hexagonal gadolinium indate by MACE-MPA-0 (machine-learned potential) => formation energy -2.69 eV/atom